Simulation summary

VScGe (I4/mmm, tetragonal), (001) slab by r2SCAN+rVV10 => WF 3.1 eV
Al2InAu6 (C2/c, monoclinic), (10-1) slab by DFT (r2SCAN) => WF 4.5 eV